DFT results

Ti$_2$PtAl (space group P3m1), cell parameters taken from Ti$_2$CuAl by PBE+rVV10L (remark: doubtful) => average electron speed at the Fermi level 2.674 10⁵ m/s
HfGeN$_2$ (space group R3m) by HSE06 => calculated minimum direct band gap 2.194 eV
Sc$_2$GaN$_3$ (space group Immm) by PBEsol => cell volume per atom 10.7 Å^3/atom
Al$_2$Ir (space group P4/mmm) by MACE-MPA-0 (machine-learned potential) => enthalpy of formation -0.68 eV atom⁻¹